Computed values

crystal & symmetry & theory & reflectance at 450 nm [%] & reflectance at 550 nm [%] & reflectance at 633 nm [%] & reflectance at 650 nm [%] \\
\hline
ZrP2Se & Pm, No. 6 & r²SCAN+rVV10 & 39 & 42 & 39 & 39 \\
AlPd2La2 & C2/c, No. 15 & r²SCAN & 42 & 58 & 63 & 64 \\
BaMg11Pd & C2/m & r²SCAN & 75 & 77 & 78 & 78 \\
PtIr2NiLa6 & R3, No. 146 & r²SCAN & 45 & 44 & 46 & 47 \\
La3PdPt2 & R-3c & r²SCAN & 34 & 42 & 50 & 52 \\
MoSb2Se & P2_1/c, No. 14 & r²SCAN & 47 & 49 & 47 & 46 \\
CeW2Si2C & P4/mmm & r²SCAN & 48 & 51 & 50 & 50 \\
In3PdRhTi3 & P-6, No. 174 & r²SCAN & 48 & 54 & 55 & 56 \\
Zn5AgZr6 & Immm, No. 71 & r²SCAN & 51 & 55 & 55 & 55 \\
Pd4BaGe4 & I4/m, No. 87 & r²SCAN & 50 & 59 & 63 & 63 \\
A15 PbNb3 & Pm-3n, No. 223 & r²SCAN & 55 & 54 & 59 & 59 \\
Ca2NiAl3 & R-3m & r²SCAN & 58 & 61 & 58 & 59 \\
Au5In3 & Cmmm & r²SCAN & 76 & 78 & 80 & 80 \\
La4C2Cl5 & Immm, No. 71 & r²SCAN+rVV10 & 30 & 29 & 24 & 24 \\
GaZnZrMg & Pmmm, No. 47 & r²SCAN & 48 & 50 & 49 & 50 \\
SnPd12Sb3 & P4/mmm, No. 123 & r²SCAN & 62 & 66 & 66 & 66 \\